{"compound": "Ti2ZrMoSe7Te", "space_group": "Pm, monoclinic", "method": "r2SCAN-L", "remark": "doubtful: it includes the strain energy of another functional's geometry", "energy of mixing ΔE_mix (reference states: Ti2Zr2Se7Te and Ti2Mo2Se7Te, both in space group Pm) [meV atom⁻¹]": 32.03}